Calculated properties

crystal, symmetry, system, functional, remark, computed VBM–CBM gap [eV]
Ba2LuFeO6, "Fm-3m, No. 225", -, LC-ωPBE, not the ground state, 7.30
Cu2OSe, "Cc, No. 9", -, HSE06, "doubtful: a missing or small moment may come from starting with too little spin, or none", 0.00
Cs2GeCl5I, "I4mm, No. 107", "biaxial ε_∥ = +1.5%, (110) plane", HISS, -, 2.60
Sr10MgCd, I4/mmm, -, HSE06, -, 0.00